First-principles data

When zinc-blende GeC (+3.6% strain applied along the [111] axis) is calculated with r2SCAN, the E_strain is 20.48 meV per atom and the axial stress under uniaxial loading (tensile positive) is 14.89 GPa.
When TaVO5 (Pmn21, no. 31) (+1.5% (100) biaxial strain) is calculated with PBE, the E_strain is 3.828 meV per atom and the avg. in-plane stress (+ = tension) is 2.901 GPa.
When Pb4SnSe5 (I4/mmm, no. 139) (+2% (001) biaxial strain) is calculated with PBE, the E_strain is 8.528 meV per atom and the avg. in-plane stress (+ = tension) is 2.205 GPa.
When Sc2TiBiO6 (R3) (+2.4% biaxial strain in the (11-20) plane, other dimensions held) is calculated with PBEsol (remark: doubtful), the E_strain is 12.83 meV per atom.
When Cu3VSeS3 (R3m, no. 160) (+2.25% (0001) biaxial strain) is calculated with SevenNet-l3i5 (machine-learned potential), the E_strain is 3.901 meV per atom and the avg. in-plane stress (+ = tension) is 1.353 GPa.
We ran LDA on BN (Fmm2, no. 42) (+3% (010) biaxial strain) and found that its E_strain is 50.65 meV per atom and its avg. in-plane stress (+ = tension) is 29.53 GPa.
We ran SevenNet-l3i5 (machine-learned potential) on CoPt3Ni2 (C2/m, no. 12) (+0.75% (001) biaxial strain) and found that its E_strain is 1.027 meV per atom and its avg. in-plane stress (+ = tension) is 1.605 GPa.
We ran PBEsol on SnSi2O6 (C2) (+1.8% shear strain between [001] and [010]) and found that its E_strain is 0.307 meV per atom and its tangential stress is 0.385 GPa.
We ran PBE on HfWO5 (Pmn21, no. 31) (-3.6% strain applied along the [100] axis) and found that its E_strain is 14.54 meV per atom and its axial stress under uniaxial loading (tensile positive) is -8.625 GPa.
We ran rVV10 on alpha-PtO2 (P-3m1, no. 164) (+3.6% (0001) biaxial strain) and found that its E_strain is 36.32 meV per atom and its avg. in-plane stress (+ = tension) is 13.66 GPa.
We ran LDA on GeSi2N4 (P21/m, no. 11) (+2% (001) biaxial strain, out-of-plane dimension fixed) (remark: doubtful) and found that its E_strain is 14.07 meV per atom.
When La4HfZr2O12 (R-3, no. 148) (+2% strain applied along the [11-20] axis) is calculated with PET-OMat-S (machine-learned potential), the E_strain is 3.597 meV per atom and the axial stress under uniaxial loading (tensile positive) is 4.128 GPa.